At the ωB97M-V/SMD//B3LYP-D4 level, bond-breaking attack by aqueous F⁻, with NH$_{4}$⁺ present, on the Si–O bond of the low-k SiOCH model cluster Si(OSiH$_{3}$)$_{2}$(CH$_{3}$)–OSiH$_{3}$ (3 additional explicit water molecules, 1 M preassociated etchant, associative pathway) (remark: this method missed its lab check) shows a gas-phase ΔE$_{el}$ part of the activation Gibbs energy at 25 °C of -19.4 kJ mol⁻¹, a continuum solvation contribution to the Gibbs energy of activation at 25 °C of 23.3 kJ mol⁻¹, a ΔZPE term of the free-energy barrier ΔG‡ at 25 °C of 9.7 kJ mol⁻¹, a thermal enthalpy component of the free energy barrier at 25 °C of -3.0 kJ mol⁻¹ and an entropy correction (-TΔS) to the Gibbs activation energy at 25 °C of 65.4 kJ mol⁻¹.
At the DD-r²SCAN level, F on O's site next to a vacancy of O in monoclinic HfO2 [P21/c] (in its lowest form at each charge) (remark: the supercell may bias an open shell's anisotropy; not checked against measurements) shows a P$_{min}$ (q = 0), lowest principal value of the elastic dipole tensor P$_{ij}$ (P > 0 for expansion) of -3.4 eV, an intermediate eigenvalue of the elastic dipole tensor in charge state 0 (positive for lattice expansion) of -1.3 eV and a P$_{1}$ in the 0 charge state (elastic dipole principal values ordered P$_{1}$ ≥ P$_{2}$ ≥ P$_{3}$, positive for dilatation of the crystal) of 4.0 eV.
According to rev-vdW-DF2//r²SCAN+rVV10, aniline adsorbed on clean (0001) facet of Co (0.84 nm² surface unit cell) (remark: this method missed its lab check on desorption) has a non-dissociative adsorption energy (negative if bound) of -1.81 eV.
According to r²SCAN on HSE06 geometries, a Tl$_{Si}$ center in diamond cubic Si [Fd-3m] (charge 0, spin 1/2, about C3v symmetry, nucleus: Tl with 4 Si at 2.52 to 2.64 Å, part of the defect, 2.64 Å from the atom with the most spin) (remark: probably depends on the cell's size) has a Voronoi atomic spin population ρ of 0.075 electrons.
According to transition-state theory on r²SCAN+rVV10, the reaction Si-O + HCl → Si-Cl + H-O of one molecule with one Si-O bond in hybrid organosilica glass (SiCOH) with CH$_{2}$ substituted for one in four bridging oxygens (simulation cell Si$_{32}$C$_{16}$O$_{48}$H$_{32}$) (one bond chosen as representative, 1.63 Å long, coordination 3 O + 1 C at the attacked Si and 2 Si at the leaving O, angle at that O 140°) (remark: not checked against measurements; the glass is a bond-switching model; may be several orders of magnitude too high; the attacked bond doesn't fully break; no tunnelling or back reaction) has a log₁₀ k (k in s⁻¹, from the reactant complex, 25 °C) of -18.8 and a log₁₀ k$_{eff}$ (effective rate per bond in s⁻¹, equilibrium with 1 bar gas, 25 °C) of -20.6.
According to ωB97M-V//ωB97X-D3(BJ), dissociative electron attachment to gas-phase TaCl$_{2}$ yielding Cl⁻ and TaCl (remark: not checked against measurements; includes a large, rough spin-orbit shift; a ground state's spin is unsure) has a thermochemical threshold at 0 K of 1.33 eV.
At the CCSD(T)//ωB97X-D3(BJ) level, the gas-phase dissociative ionization e⁻ + ZrMe4 → ZrMe3⁺ + CH3 + 2 e⁻ (remark: not checked against measurements) shows a thermochemical threshold at 0 K of 9.55 eV.
According to PBEsol at r²SCAN's lattice, a nearest-neighbor Al$_{Si}$–C$_{i}$ pair in 4H-SiC (polytype 4H, total charge Q = 0, local symmetry Cs) has a bond length r(C–C) in the defect center of 1.298 Å.
At the r²SCAN+rVV10 level, a surface O atom (bonded to H and 2 Zn; donating an H bond to F; 0.2 Å above the adsorbate-free surface's top heavy atom) beside reacted HF (split into F (on Zn) and H (on O)) on hydroxylated (0001) surface of wurtzite ZnO with 5.6 bridging OH groups per nm² (adsorbed at an areal density of 0.92/nm²) (remark: the slab has an unscreened polarization field; other products may be lower) shows an oxygen–hydrogen bond length of 0.97 Å, a minimum bond distance r$_{min}$(O–Zn) of 1.98 Å, a maximum bond distance r$_{max}$(O–Zn) of 2.06 Å and a hydrogen-bond distance from the donated H to the F acceptor of 1.88 Å.
At the DD-PBE0 level, oxygen vacancy in amorphous In–Ga–Zn–O (In:Ga:Zn = 2:1:1) (171-atom supercell, sample 4, E$_{F}$ at the CBM, referenced to ½O$_{2}$) (remark: a learned potential made the glass; not checked against measurements) shows an E$_{f}$ at the most stable site (q = 0) of 2.50 eV.
According to r2SCAN, a nearest-neighbor F$_{i}$–H$_{i}$ pair in diamond-cubic Ge [Fd-3m] (at the measured lattice, charge 0, C3v symmetry, local vibrational mode: the 3rd highest of 3, a bend or wag of H across its bonds to Ge and Ge, 2-fold degenerate) (remark: the structure may be metastable in r2SCAN) has a ν$_{harm}$ of 394 cm^-1 and a harmonic wavenumber for a supercell of 64 lattice sites with single-k-point sampling of 395 cm^-1.
According to LC-ωPBE, an N-Si2 dangling bond near the polar Al$_{0.25}$Ga$_{0.75}$N/Si$_{3}$N$_{4}$ interfaces (2.7 Å into the amorphous Si3N4 from interface 1, the metal face, (0001), of Al0.25Ga0.75N against Si3N4, total charge 0, reaction: N• + H2 → N-H + H) (remark: one path at one site in one model; the dangling bond's spin starts on another atom; the released atom ends up bonded, not free; more than one step, with one saddle converged; not checked against measurements) has a transition-state energy relative to the isolated neutral dangling bond and gas-phase H$_{2}$ of 1.30 eV.
According to r²SCAN+rVV10, wurtzite AlN with Lu on 8.33% of the cation sites ((0001) film at +1% biaxial strain, one quasi-random Al44Lu4N48 cell, uniform polarization reversal through the layered hexagonal structure) has a mean anion shift relative to the cation sublattice of 1.119 Å and an average effective charge carried by an anion during switching of -3.01 e.
According to r2SCAN, a Ga atom (bonded to 4 O; 2.34 Å from the defect) at interstitial H (charge +1; as a hydroxyl; nearest metals Ga at 2.3 Å, In at 2.5 Å, Ga at 2.5 Å, Zn at 2.6 Å and Ga at 2.7 Å) in amorphous InGaZnO4 (cooled at 270 K/ps) (remark: not checked against measurements; a learned potential made the glass; without the cell's charged background, about 0.2 eV higher per unit of positive charge; with the core hole its sign may differ) has an initial-state Ga 1s core-level shift (CLS) from the mean Ga binding energy in the defect-free film of 0.31 eV and a defect-induced initial-state shift in the Ga 1s binding energy of the same atom of 0.24 eV.
At the r²SCAN+rVV10 level, initially clean NiAl(110) after adsorption of 26.0 O atoms per nm² (surface unit cell of 0.92 nm²) (remark: a rebuilt layer, which a real surface needn't reach; from a provisional projection) shows an average ICOHP of uncleaved aluminum–nickel back bonds before the surface is modified (raised surface Al with 3 added O attached) of -1.35 eV and a mean post-modification ICOHP of the unbroken back bonds to nickel for a lifted surface aluminum atom bonded to 3 of the added oxygen atoms of -1.27 eV.
At the ωB97X-D3(BJ) level, gaseous CF3C≡CH⁺ (doublet, cation of: 3,3,3-trifluoropropyne) shows a highest Hirshfeld spin population on one C atom that bears no H of 0.45, a minimum stockholder (Hirshfeld) spin population at an individual F atom of 0.00 and a highest Hirshfeld spin population among the fluorine atoms of 0.03.
At the HSE06 level, an Al$_{Pb}$ center in ZrPbO$_{3}$ [Pbam] (on the 4h site with 8 O neighbours at a mean 2.73 Å, elemental reservoirs) (remark: a lower state may be missing; not checked against measurements) shows a formation energy (E$_{F}$ = E$_{g}$/2) of -2.62 eV, a most stable charge state with the Fermi level at midgap of 1 e, an energy of formation for net charge +1 with the electron chemical potential at the VBM of -4.57 eV, an energy of formation for net charge 0 with the electron chemical potential at the VBM of -0.83 eV and an energy of formation for net charge -1 with the electron chemical potential at the VBM of 3.00 eV.
According to scalar-relativistic MP2, the He + Ir system (two neutral atoms in free space) (pair energy minus the sum of the isolated-atom energies, lowest state found) (remark: not checked against measurements; lacks spin-orbit coupling, which matters here) has an interaction energy at a separation of 2.4 Å of 0.272 eV, an interaction energy at a separation of 2.6 Å of 0.165 eV and an interaction energy at a separation of 2.8 Å of 0.092 eV.
According to rev-vdW-DF2, solid C12H26Br2GeN2 (SMILES CC1C(C)[N](C(C)(C)C)[Ge]([Br])([Br])[N]1C(C)(C)C) (molecular crystal, space group P21/c, 4 formula units per primitive cell, hypothetical packing copied from the Si analogue, an ordered model of a disordered crystal) (remark: this method missed its lab check on differences between like compounds; this functional's sublimation energies depend on the pseudopotentials) has an energy of sublimation in the static-lattice approximation of 103.1 kJ mol⁻¹, a latent heat of sublimation at 298 K, estimated by subtracting 2RT from the static energy of 98.2 kJ mol⁻¹, a ΔE (crystal → unrelaxed gas-phase molecules) of 106.0 kJ mol⁻¹ and a negative of the intramolecular strain energy in the crystal of -2.9 kJ mol⁻¹.
At the rev-vdW-DF2 level, SiH$_{2}$N(CH$_{3}$)$_{2}$* dissociation into N(CH$_{3}$)$_{2}$* and SiH$_{2}$* on W(110) shows a length of the breaking N-Si bond in the transition state of 2.64 Å, a modulus of the imaginary harmonic frequency of the transition structure on a rigid slab of 82 cm^-1, a net Bader charge on the adsorbate in the activated complex of -0.69 e and a zero-point energy correction to the forward activation energy of -0.07 eV.
At the binary-encounter-Bethe (BEB) theory on Hartree-Fock orbitals with an ωB97M-V threshold level, gaseous GaMe(SiMe3) (name: methyl(trimethylsilyl)gallium) (remark: not checked against measurements) shows a σ$_{ion}$ (total, electron impact, 8 eV) of 0.443 Å², a σ$_{ion}$ (total, electron impact, 10 eV) of 1.05 Å², a σ$_{ion}$ (total, electron impact, 12 eV) of 1.83 Å², a σ$_{ion}$ (total, electron impact, 15 eV) of 3.53 Å², a σ$_{ion}$ (total, electron impact, 20 eV) of 7.92 Å² and a σ$_{ion}$ (total, electron impact, 30 eV) of 13.7 Å².
At the LAK + Landauer transport level, the Σ13 (320)[001] symmetric tilt grain boundary in rock-salt TiC (remark: the same calculation in r2SCAN missed its lab check on pure metals' clean boundaries) shows a resistance-area product of 6.84 fΩ m², a mean reflection coefficient for electrons of 68.9 % and a Landauer conductance per unit area of 0.1007 ×10¹⁵ S/m².
At the r²SCAN-D4//ωB97X-D3(BJ) level, the gas-phase dissociative electron attachment e⁻ + AlCl2(NHtBu) → AlCl2 + NHtBu⁻ (remark: not checked against measurements) shows a thermochemical threshold at 0 K of 3.38 eV.
According to rev-vdW-DF2, the reaction BC* → B* + C* on Si-terminated PtSi(011) (axes b < a < c) (remark: this method missed its lab check; the surface itself rearranges; a much lower path may exist) has a transition-state energy relative to the adsorbed reactant of 2.23 eV.